| Compound | Space group | Theory | Result |
|---|---|---|---|
| CMnSr | P4/nmm, tetragonal | r2SCAN+rVV10 | ħω_p (intraband, unscreened) 2.23 eV; lowest principal unscreened plasma frequency 0.58 eV; lowest plasmon frequency 11.07 eV; localized surface plasmon resonance quality factor −ε1/ε2 at 633 nm 0.20; opaque-surface solar absorptance α_sol 55 %; daylight transmission at 10 nm thickness 50 % |
| BaRhIrCu | R3m | r²SCAN | ħω_p (intraband, unscreened) 4.01 eV; lowest principal unscreened plasma frequency 1.49 eV; lowest plasmon frequency 9.34 eV; opaque-surface solar absorptance α_sol 49 %; daylight transmission at 10 nm thickness 28 %; spectral extent of optical hyperbolicity 0.28 eV |
| Al3Mg3RhSi2 | P-62m, hexagonal | r²SCAN | ħω_p (intraband, unscreened) 5.34 eV; lowest principal unscreened plasma frequency 5.19 eV; lowest plasmon frequency 16.06 eV; opaque-surface solar absorptance α_sol 43 %; daylight transmission at 10 nm thickness 21 %; spectral extent of optical hyperbolicity 0.00 eV |
| P5Rh6Sr2 | I4/mmm, tetragonal | r²SCAN | ħω_p (intraband, unscreened) 3.66 eV; lowest principal unscreened plasma frequency 2.72 eV; lowest plasmon frequency 17.93 eV; opaque-surface solar absorptance α_sol 48 %; daylight transmission at 10 nm thickness 32 %; spectral extent of optical hyperbolicity 0.00 eV |
| CrRh2 | I4/mmm, tetragonal | r²SCAN | ħω_p (intraband, unscreened) 5.34 eV; lowest plasmon frequency 9.38 eV; localized surface plasmon resonance quality factor −ε1/ε2 at 633 nm 0.37; opaque-surface solar absorptance α_sol 27 %; daylight transmission at 10 nm thickness 11 %; mean interband ε″ (800–2500 nm) 76 |
| Ag8In2Ga3 | P2/m | r²SCAN | ħω_p (intraband, unscreened) 5.55 eV; lowest principal unscreened plasma frequency 5.02 eV; lowest plasmon frequency 9.34 eV; localized surface plasmon resonance quality factor −ε1/ε2 at 633 nm 1.1; opaque-surface solar absorptance α_sol 21 %; daylight transmission at 10 nm thickness 21 % |
| CmNi2Pt3 | P6/mmm, hexagonal | r²SCAN | ħω_p (intraband, unscreened) 4.65 eV; lowest principal unscreened plasma frequency 4.33 eV; localized surface plasmon resonance quality factor −ε1/ε2 at 633 nm 0.41; opaque-surface solar absorptance α_sol 34 %; daylight transmission at 10 nm thickness 22 %; spectral extent of optical hyperbolicity 0.00 eV |
| FeB | I41/amd | r²SCAN | ħω_p (intraband, unscreened) 4.39 eV; lowest principal unscreened plasma frequency 3.15 eV; lowest plasmon frequency 10.78 eV; opaque-surface solar absorptance α_sol 43 %; daylight transmission at 10 nm thickness 27 %; spectral extent of optical hyperbolicity 0.00 eV |
| TiTaMoRu | F-43m | r²SCAN | ħω_p (intraband, unscreened) 5.84 eV; lowest plasmon frequency 10.89 eV; opaque-surface solar absorptance α_sol 38 %; daylight transmission at 10 nm thickness 14 %; mean interband ε″ (800–2500 nm) 32 |
| Cu4La3Ni2 | C2/m, monoclinic | r²SCAN | ħω_p (intraband, unscreened) 4.10 eV; lowest principal unscreened plasma frequency 3.59 eV; lowest plasmon frequency 11.36 eV; localized surface plasmon resonance quality factor −ε1/ε2 at 633 nm 0.24; opaque-surface solar absorptance α_sol 39 %; daylight transmission at 10 nm thickness 26 % |
| La2HfIr4Ge3 | P-4m2 | r²SCAN | ħω_p (intraband, unscreened) 3.07 eV; lowest principal unscreened plasma frequency 2.38 eV; lowest plasmon frequency 15.34 eV; opaque-surface solar absorptance α_sol 52 %; daylight transmission at 10 nm thickness 31 %; spectral extent of optical hyperbolicity 0.00 eV |
| Ga4La2Sr | Immm, orthorhombic | r²SCAN | ħω_p (intraband, unscreened) 2.17 eV; lowest principal unscreened plasma frequency 1.71 eV; lowest plasmon frequency 12.15 eV; opaque-surface solar absorptance α_sol 48 %; daylight transmission at 10 nm thickness 25 %; spectral extent of optical hyperbolicity 0.00 eV |
| S5Sc5Si | C2/m, monoclinic | r²SCAN | ħω_p (intraband, unscreened) 2.97 eV; lowest principal unscreened plasma frequency 2.68 eV; lowest plasmon frequency 0.97 eV; spectral width of the transmission window above the plasmon 0.08 eV; opaque-surface solar absorptance α_sol 67 %; daylight transmission at 10 nm thickness 51 % |
| Sr2NiRuO6 | I4/m | r2SCAN+U | ħω_p (intraband, unscreened) 1.63 eV; lowest plasmon frequency 11.03 eV; opaque-surface solar absorptance α_sol 74 %; daylight transmission at 10 nm thickness 43 %; spectral extent of optical hyperbolicity 0.00 eV; mean interband ε″ (800–2500 nm) 1.3 |
| HfPd2Si2 | I4/mmm | r²SCAN | ħω_p (intraband, unscreened) 5.62 eV; lowest principal unscreened plasma frequency 4.83 eV; lowest plasmon frequency 17.16 eV; opaque-surface solar absorptance α_sol 43 %; daylight transmission at 10 nm thickness 29 %; spectral extent of optical hyperbolicity 0.00 eV |
| Ca2InSn | P4/mmm, tetragonal | r²SCAN | ħω_p (intraband, unscreened) 5.99 eV; lowest principal unscreened plasma frequency 5.68 eV; lowest plasmon frequency 11.65 eV; localized surface plasmon resonance quality factor −ε1/ε2 at 633 nm 1.1; opaque-surface solar absorptance α_sol 30 %; daylight transmission at 10 nm thickness 43 % |
| Bi2O6Sc | P321, trigonal | r²SCAN | ħω_p (intraband, unscreened) 1.89 eV; lowest principal unscreened plasma frequency 1.56 eV; lowest plasmon frequency 1.08 eV; spectral width of the transmission window above the plasmon 0.33 eV; opaque-surface solar absorptance α_sol 75 %; daylight transmission at 10 nm thickness 68 % |
| CaIrP | I41md, tetragonal | r²SCAN | ħω_p (intraband, unscreened) 3.12 eV; lowest principal unscreened plasma frequency 2.83 eV; lowest plasmon frequency 16.46 eV; localized surface plasmon resonance quality factor −ε1/ε2 at 633 nm 0.22; opaque-surface solar absorptance α_sol 46 %; daylight transmission at 10 nm thickness 33 % |
| La2Pd4GaP3 | P-4m2 | r²SCAN | ħω_p (intraband, unscreened) 4.00 eV; lowest principal unscreened plasma frequency 3.24 eV; lowest plasmon frequency 13.97 eV; localized surface plasmon resonance quality factor −ε1/ε2 at 633 nm 0.10; opaque-surface solar absorptance α_sol 48 %; daylight transmission at 10 nm thickness 38 % |
| LaGe3 | P63/mmc | r²SCAN | ħω_p (intraband, unscreened) 6.02 eV; lowest principal unscreened plasma frequency 3.79 eV; lowest plasmon frequency 14.09 eV; opaque-surface solar absorptance α_sol 36 %; daylight transmission at 10 nm thickness 17 %; spectral extent of optical hyperbolicity 0.16 eV |
| NiPrZn | P-62m, hexagonal | r²SCAN | ħω_p (intraband, unscreened) 3.65 eV; lowest principal unscreened plasma frequency 3.14 eV; lowest plasmon frequency 12.64 eV; localized surface plasmon resonance quality factor −ε1/ε2 at 633 nm 0.00; opaque-surface solar absorptance α_sol 36 %; daylight transmission at 10 nm thickness 20 % |
| Ni11Sc3Si4 | P63/mmc, hexagonal | r²SCAN | ħω_p (intraband, unscreened) 1.99 eV; lowest principal unscreened plasma frequency 1.72 eV; lowest plasmon frequency 16.47 eV; localized surface plasmon resonance quality factor −ε1/ε2 at 633 nm 0.31; opaque-surface solar absorptance α_sol 36 %; daylight transmission at 10 nm thickness 22 % |
| La4Ni3Sn | Pmm2, orthorhombic | r²SCAN | ħω_p (intraband, unscreened) 2.11 eV; lowest principal unscreened plasma frequency 1.68 eV; lowest plasmon frequency 11.64 eV; opaque-surface solar absorptance α_sol 45 %; daylight transmission at 10 nm thickness 24 %; spectral extent of optical hyperbolicity 0.00 eV |
| Cu3Pt4Si | I4/mmm, tetragonal | r²SCAN | ħω_p (intraband, unscreened) 6.25 eV; lowest principal unscreened plasma frequency 5.60 eV; lowest plasmon frequency 17.35 eV; localized surface plasmon resonance quality factor −ε1/ε2 at 633 nm 0.17; opaque-surface solar absorptance α_sol 37 %; daylight transmission at 10 nm thickness 25 % |
| SnTeU | P4/nmm, tetragonal | r2SCAN+rVV10 | ħω_p (intraband, unscreened) 2.17 eV; lowest principal unscreened plasma frequency 1.00 eV; lowest plasmon frequency 15.92 eV; opaque-surface solar absorptance α_sol 53 %; daylight transmission at 10 nm thickness 43 %; spectral extent of optical hyperbolicity 0.00 eV |
| AuGa2Ni2 | P4/mbm, tetragonal | r²SCAN | ħω_p (intraband, unscreened) 4.65 eV; lowest principal unscreened plasma frequency 4.28 eV; lowest plasmon frequency 13.95 eV; opaque-surface solar absorptance α_sol 45 %; daylight transmission at 10 nm thickness 21 %; spectral extent of optical hyperbolicity 0.00 eV |
| AgBa2Ge3Mg4 | P-4m2, tetragonal | r²SCAN | ħω_p (intraband, unscreened) 3.05 eV; lowest principal unscreened plasma frequency 1.36 eV; lowest plasmon frequency 11.37 eV; opaque-surface solar absorptance α_sol 52 %; daylight transmission at 10 nm thickness 34 %; spectral extent of optical hyperbolicity 0.20 eV |
| MgHfCuIn | P4mm | r²SCAN | ħω_p (intraband, unscreened) 4.48 eV; lowest principal unscreened plasma frequency 3.92 eV; lowest plasmon frequency 13.34 eV; opaque-surface solar absorptance α_sol 41 %; daylight transmission at 10 nm thickness 20 %; spectral extent of optical hyperbolicity 0.00 eV |
| F6NaPt | R-3, rhombohedral | r²SCAN | ħω_p (intraband, unscreened) 0.29 eV; lowest plasmon frequency 0.56 eV; spectral width of the transmission window above the plasmon 1.60 eV; opaque-surface solar absorptance α_sol 89 %; daylight transmission at 10 nm thickness 81 %; spectral extent of optical hyperbolicity 0.00 eV |
| Ca4NTe2 | I4/mmm, tetragonal | r2SCAN+rVV10 | ħω_p (intraband, unscreened) 2.64 eV; lowest principal unscreened plasma frequency 1.39 eV; lowest plasmon frequency 1.61 eV; spectral width of the transmission window above the plasmon 0.00 eV; opaque-surface solar absorptance α_sol 70 %; daylight transmission at 10 nm thickness 91 % |
| Ga2NTi3 | P4132, cubic | r²SCAN | ħω_p (intraband, unscreened) 2.33 eV; lowest plasmon frequency 17.19 eV; opaque-surface solar absorptance α_sol 49 %; daylight transmission at 10 nm thickness 22 %; mean interband ε″ (800–2500 nm) 29 |
| TiVCrMn | P4mm | r²SCAN | ħω_p (intraband, unscreened) 4.35 eV; lowest principal unscreened plasma frequency 3.60 eV; lowest plasmon frequency 9.81 eV; opaque-surface solar absorptance α_sol 45 %; daylight transmission at 10 nm thickness 25 %; spectral extent of optical hyperbolicity 0.00 eV |